{"compound": "amorphous 5:1:6 indium-gallium-zinc oxide", "system": "O atom (bonded to 1 In, 1 Ga and 2 Zn; 2.84 Å from the defect) at interstitial H (charge -1; as H on metal; nearest metals Zn at 1.7 Å, Zn at 1.7 Å, Ga at 2.8 Å, Zn at 3.0 Å and In at 3.1 Å)", "method": "r2SCAN", "remark": "not checked against measurements; a learned potential made the glass; usually not the lowest form at this charge; without the cell's charged background, about 0.2 eV higher per unit of positive charge; with the core hole its sign may differ", "initial-state O 1s core-level binding energy shift relative to the O average in the defect-free film [eV]": 0.18, "initial-state ΔBE(O 1s) vs. the same atom without the defect [eV]": 0.00}
{"compound": "a-InGaZnO₄ at a low density of 5.53 g/cm³", "system": "O atom (bonded to 1 In, 1 Ga and 1 Zn; 2.90 Å from the defect) at an O vacancy (charge +2; the missing O was bonded to 1 Ga and 2 Zn; nearest metals Zn at 2.2 Å, Ga at 2.3 Å, Zn at 2.5 Å, Zn at 3.1 Å and Ga at 3.7 Å)", "method": "r2SCAN", "remark": "not checked against measurements; a learned potential made the glass; without the cell's charged background, about 0.2 eV higher per unit of positive charge; with the core hole its sign may differ", "initial-state O 1s core-level binding energy shift relative to the O average in the defect-free film [eV]": -0.05, "initial-state ΔBE(O 1s) vs. the same atom without the defect [eV]": 0.21}
{"compound": "amorphous 1:4:1 indium-gallium-zinc oxide", "system": "O atom (bonded to 2 Ga and 1 Zn; 2.77 Å from the defect) at an O vacancy (charge 0; the missing O was bonded to 1 In and 2 Ga; nearest metals In at 1.1 Å, Ga at 1.5 Å, Ga at 3.2 Å, Ga at 3.3 Å and Ga at 3.4 Å)", "method": "r2SCAN", "remark": "not checked against measurements; a learned potential made the glass; includes a lasting rearrangement of the glass; with the core hole its sign may differ", "initial-state O 1s core-level binding energy shift relative to the O average in the defect-free film [eV]": 0.23, "initial-state ΔBE(O 1s) vs. the same atom without the defect [eV]": -0.51}
{"compound": "amorphous In-Zn oxide (In:Zn = 1:3)", "system": "O atom (bonded to 1 In and 3 Zn; 3.49 Å from the defect) at interstitial H (charge -1; as a hydroxyl; nearest metals Zn at 2.3 Å, Zn at 2.4 Å, Zn at 2.5 Å, Zn at 2.7 Å and Zn at 2.9 Å)", "method": "r2SCAN", "remark": "not checked against measurements; a learned potential made the glass; it may ionize in a larger cell; metals trap two of the electrons, and in HSE06 such forms are almost never as stable as charge +1; includes a lasting rearrangement of the glass; without the cell's charged background, about 0.2 eV higher per unit of positive charge; with the core hole its sign may differ", "initial-state O 1s core-level binding energy shift relative to the O average in the defect-free film [eV]": -0.46, "initial-state ΔBE(O 1s) vs. the same atom without the defect [eV]": 0.10}
{"compound": "amorphous 2:1:2 indium-gallium-zinc oxide", "system": "O atom (bonded to 2 In and 2 Zn; 3.28 Å from the defect) at interstitial H (charge -1; as H on metal; nearest metals Ga at 1.7 Å, In at 1.9 Å, In at 3.0 Å, Ga at 3.0 Å and In at 3.2 Å)", "method": "r2SCAN", "remark": "not checked against measurements; a learned potential made the glass; usually not the lowest form at this charge; without the cell's charged background, about 0.2 eV higher per unit of positive charge; with the core hole its sign may differ", "initial-state O 1s core-level binding energy shift relative to the O average in the defect-free film [eV]": 0.45, "initial-state ΔBE(O 1s) vs. the same atom without the defect [eV]": -0.03}
{"compound": "amorphous In-Ga-O with In:Ga = 3:1", "system": "O atom (bonded to 3 In and 1 Ga; 2.98 Å from the defect) at an O vacancy (charge 0; the missing O was bonded to 1 In and 2 Ga; nearest metals Ga at 1.6 Å, Ga at 1.9 Å, In at 2.0 Å, Ga at 3.2 Å and In at 3.2 Å)", "method": "r2SCAN", "remark": "not checked against measurements; a learned potential made the glass; with the core hole its sign may differ", "initial-state O 1s core-level binding energy shift relative to the O average in the defect-free film [eV]": -0.14, "initial-state ΔBE(O 1s) vs. the same atom without the defect [eV]": 0.12}
{"compound": "amorphous 2:3:1 indium-gallium-zinc oxide", "system": "O atom (bonded to 2 In, 1 Ga and 1 Zn; to 1 In, 1 Ga and 1 Zn without the defect; 3.67 Å from the defect) at an O vacancy (charge +2; the missing O was bonded to 1 In, 2 Ga and 1 Zn; nearest metals Ga at 1.9 Å, Ga at 2.2 Å, Zn at 2.3 Å, In at 2.7 Å and Ga at 3.0 Å)", "method": "r2SCAN", "remark": "not checked against measurements; a learned potential made the glass; without the cell's charged background, about 0.2 eV higher per unit of positive charge; with the core hole its sign may differ", "initial-state O 1s core-level binding energy shift relative to the O average in the defect-free film [eV]": -0.02, "initial-state ΔBE(O 1s) vs. the same atom without the defect [eV]": -0.01}
{"compound": "amorphous In-Ga-O with In:Ga = 1:5", "system": "O atom (bonded to 1 In and 3 Ga; 3.89 Å from the defect) at interstitial H (charge +1; as a hydroxyl; nearest metals Ga at 2.4 Å, Ga at 2.6 Å, In at 2.7 Å, Ga at 2.9 Å and Ga at 3.6 Å)", "method": "r2SCAN", "remark": "not checked against measurements; a learned potential made the glass; without the cell's charged background, about 0.2 eV higher per unit of positive charge; with the core hole its sign may differ", "initial-state O 1s core-level binding energy shift relative to the O average in the defect-free film [eV]": -0.24, "initial-state ΔBE(O 1s) vs. the same atom without the defect [eV]": 0.11}
{"compound": "amorphous 3:1:1 indium-gallium-zinc oxide", "system": "O atom (bonded to 3 In; 3.48 Å from the defect) at an O vacancy (charge 0; the missing O was bonded to 3 In and 1 Ga; nearest metals In at 1.7 Å, Ga at 1.7 Å, In at 2.6 Å, In at 2.8 Å and In at 3.5 Å)", "method": "r2SCAN", "remark": "not checked against measurements; a learned potential made the glass; with the core hole its sign may differ", "initial-state O 1s core-level binding energy shift relative to the O average in the defect-free film [eV]": -0.30, "initial-state ΔBE(O 1s) vs. the same atom without the defect [eV]": 0.08}
{"compound": "amorphous Ga-Zn-O with Ga:Zn = 1:1", "system": "O atom (bonded to 3 Ga; 2.99 Å from the defect) at an O vacancy (charge +2; the missing O was bonded to 2 Ga and 2 Zn; nearest metals Ga at 1.8 Å, Ga at 2.4 Å, Zn at 2.5 Å, Zn at 2.8 Å and Zn at 2.8 Å)", "method": "r2SCAN", "remark": "not checked against measurements; a learned potential made the glass; includes a lasting rearrangement of the glass; without the cell's charged background, about 0.2 eV higher per unit of positive charge; with the core hole its sign may differ", "initial-state O 1s core-level binding energy shift relative to the O average in the defect-free film [eV]": -0.26, "initial-state ΔBE(O 1s) vs. the same atom without the defect [eV]": 0.18}
{"compound": "amorphous 2:1:1 indium-gallium-zinc oxide", "system": "O atom (bonded to 2 In and 1 Ga; 2.85 Å from the defect) at an O vacancy holding one H (charge -1; as H on metal; the missing O was bonded to 3 In and 1 Ga; nearest metals In at 1.8 Å, In at 2.4 Å, Ga at 2.6 Å, In at 3.5 Å and In at 3.6 Å)", "method": "r2SCAN", "remark": "not checked against measurements; a learned potential made the glass; it may ionize in a larger cell; metals trap two of the electrons, and in HSE06 such forms are almost never as stable as charge +1; includes a lasting rearrangement of the glass; without the cell's charged background, about 0.2 eV higher per unit of positive charge; with the core hole its sign may differ", "initial-state O 1s core-level binding energy shift relative to the O average in the defect-free film [eV]": 0.14, "initial-state ΔBE(O 1s) vs. the same atom without the defect [eV]": 0.13}
{"compound": "amorphous 4:2:3 indium-gallium-zinc oxide", "system": "O atom (bonded to 3 In; 3.96 Å from the defect) at interstitial H (charge -1; as H on metal; nearest metals In at 1.8 Å, In at 2.2 Å, Zn at 2.4 Å, In at 2.5 Å and In at 3.1 Å)", "method": "r2SCAN", "remark": "not checked against measurements; a learned potential made the glass; usually not the lowest form at this charge; without the cell's charged background, about 0.2 eV higher per unit of positive charge; with the core hole its sign may differ", "initial-state O 1s core-level binding energy shift relative to the O average in the defect-free film [eV]": -0.18, "initial-state ΔBE(O 1s) vs. the same atom without the defect [eV]": -0.12}